First-principles data

ScAlGa<sub>2</sub>O<sub>6</sub> in Cm was studied in DFT (r2SCAN), where its ⟨d<sub>NN</sub>⟩ (Sc site, 4-fold coordination) equals 2.005 Å.